crystal  system  functional  remark  ground-state Bader charge of W [e]  atoms-in-molecules (AIM) charge on W with the core vacancy present and its charge counted [e]  max–min spread in initial-state W 4f7/2 chemical shifts among like atoms [eV]
bare W(110) surface  surface W atom (bonded to 10 W, and to Cl of the adsorbate; level with the adsorbate-free surface's top heavy atom; one of 7 alike) beside reacted SiCl4 (split into ClSi (on W) and 3 × Cl (on W)), coverage 0.88 per nm²  r2SCAN on r2SCAN+rVV10 geometries  other products may be lower  0.16  -0.42  0.10